Calculated properties

- rhombohedral Sn3SeS5 (R3, #146): HISS theoretical Eg 2.4 eV
- tetragonal Sr2PdAg (P4/mmm, #123): HSE theoretical Eg 0.0 eV
- orthorhombic AgHS (Aem2, #39), (100) in-plane biaxial strain of +0.75%: SCAN theoretical Eg 2.2 eV
- tetragonal Ga4Al2P3As3 (P-4m2, #115), +1.5% uniaxial deformation along [100]: HSE theoretical Eg 1.9 eV
- rhombohedral Hf3Ge3N8 (R-3m, #166), (11-20) in-plane biaxial strain of -1.5%: PBE0 theoretical Eg 3.2 eV
- cubic TiRhAs (F-43m, #216), +1% uniaxial deformation along [111]: GW (G0W0@HSE06) theoretical Eg 1.4 eV
- AlB2-type zirconium diboride (P6/mmm, #191), [0001], [1-100] shear strain component = +4.5%: HSE theoretical Eg 0.0 eV
- tetragonal CuAlSnSe4 (I-4, #82): AM05 theoretical Eg 0.4 eV [expt.: CuAlSnSe4 (tetragonal): band gap 1.9 eV]
- cubic Cs2NaInH6 (Fm-3m, #225), at 1.5 GPa: PBEsol+D3(BJ)-ATM theoretical Eg 1.3 eV
- cubic CaPdAu4 (F-43m, #216): rSCAN theoretical Eg 0.0 eV
- orthorhombic Ag2FeSnS4 (Fmm2, #42): HSE theoretical Eg 1.8 eV
- tetragonal ordered Sr0.5Ca0.5O (P4/mmm, #123): HSE theoretical Eg 4.9 eV
- monoclinic Ba2CaZnC4O12 (Pm, #6): RS-DDH theoretical Eg 7.4 eV
- tetragonal ordered Hf0.75Ti0.25N (I4/mmm, #139): PBEsol+DMFT theoretical Eg 0.0 eV
- wurtzite AlN (P63mc), -1% uniaxial strain along [0001]: DD-r²SCANH theoretical Eg 6.7 eV [expt.: unstrained AlN (wurtzite, P63mc): band gap 6.0 eV (300 K)]
- La3In2Ga (P-3m1), -0.75% uniaxial strain along [11-20]: HSE theoretical Eg 0.0 eV